Calculated properties

gaseous AlMe2(OiPr), name: isopropoxodimethylaluminium (DMAI) / G0W0@ωB97X-D3(BJ)//ωB97X-D3(BJ) (remark: not checked against measurements) / binding energy of occupied level 14 (counted from the highest, with levels of like energy grouped) 21.9 eV / binding energy of occupied level 15 (counted from the highest, with levels of like energy grouped) 22.4 eV / binding energy of occupied level 16 (counted from the highest, with levels of like energy grouped) 24.3 eV / binding energy of occupied level 17 (counted from the highest, with levels of like energy grouped) 30.1 eV
gaseous SnCl4(SMe2), name: tetrachloro(dimethyl sulfide)tin / G0W0@ωB97X-D3(BJ)//ωB97X-D3(BJ) (remark: not checked against measurements) / binding energy of occupied level 14 (counted from the highest, with levels of like energy grouped) 20.9 eV / binding energy of occupied level 15 (counted from the highest, with levels of like energy grouped) 23.9 eV / binding energy of occupied level 16 (counted from the highest, with levels of like energy grouped) 24.2 eV / binding energy of occupied level 17 (counted from the highest, with levels of like energy grouped) 24.8 eV / binding energy of occupied level 18 (counted from the highest, with levels of like energy grouped) 25.4 eV / binding energy of occupied level 19 (counted from the highest, with levels of like energy grouped) 26.5 eV
gaseous SnCl2(py), name: dichloro(pyridine)tin / G0W0@ωB97X-D3(BJ)//ωB97X-D3(BJ) (remark: not checked against measurements) / binding energy of occupied level 14 (counted from the highest, with levels of like energy grouped) 17.2 eV / binding energy of occupied level 15 (counted from the highest, with levels of like energy grouped) 17.3 eV / binding energy of occupied level 16 (counted from the highest, with levels of like energy grouped) 18.9 eV / binding energy of occupied level 17 (counted from the highest, with levels of like energy grouped) 21.6 eV / binding energy of occupied level 18 (counted from the highest, with levels of like energy grouped) 23.2 eV / binding energy of occupied level 19 (counted from the highest, with levels of like energy grouped) 23.6 eV
gaseous SnCl4(PMe3), name: tetrachloro(trimethylphosphine)tin / G0W0@ωB97X-D3(BJ)//ωB97X-D3(BJ) (remark: not checked against measurements) / binding energy of occupied level 14 (counted from the highest, with levels of like energy grouped) 23.7 eV / binding energy of occupied level 15 (counted from the highest, with levels of like energy grouped) 24.2 eV / binding energy of occupied level 16 (counted from the highest, with levels of like energy grouped) 25.0 eV / binding energy of occupied level 17 (counted from the highest, with levels of like energy grouped) 25.6 eV
gaseous SnMe3(dmp), name: (3-dimethylaminopropyl)trimethyltin / G0W0@ωB97X-D3(BJ)//ωB97X-D3(BJ) (remark: not checked against measurements) / binding energy of occupied level 14 (counted from the highest, with levels of like energy grouped) 18.8 eV / binding energy of occupied level 15 (counted from the highest, with levels of like energy grouped) 20.2 eV / binding energy of occupied level 16 (counted from the highest, with levels of like energy grouped) 21.4 eV / binding energy of occupied level 17 (counted from the highest, with levels of like energy grouped) 22.0 eV / binding energy of occupied level 18 (counted from the highest, with levels of like energy grouped) 23.0 eV / binding energy of occupied level 19 (counted from the highest, with levels of like energy grouped) 24.5 eV
gaseous AlH(NMe2)2, name: bis(dimethylamido)hydridoaluminium / G0W0@ωB97X-D3(BJ)//ωB97X-D3(BJ) (remark: not checked against measurements) / binding energy of occupied level 14 (counted from the highest, with levels of like energy grouped) 20.1 eV / binding energy of occupied level 15 (counted from the highest, with levels of like energy grouped) 22.8 eV / binding energy of occupied level 16 (counted from the highest, with levels of like energy grouped) 27.3 eV